[transition-state theory on optB88-vdW//r²SCAN+rVV10] amorphous SiO2 with 4.1 OH per nm², reaction O-H* + Hf(NO3)4 → O-Hf(NO3)3* + HNO3 at a full inhibitor layer of acetic acid (bound by AcOH + OH* → C2H3O2* + H2O; 3.4 per nm²), 1.45 nm² cell, gas at 10 Pa (remark: not checked against measurements; one patch of a glass that a learned potential made; the slab has a lower form; with estimated vibrations): log10 of the net rate per site in s⁻¹ at 150 °C, ignoring competing reactions = -6.8, log10 of the net rate per site in s⁻¹ at 250 °C, ignoring competing reactions = -4.5, log10 of the net rate per site in s⁻¹ at 350 °C, ignoring competing reactions = -4.4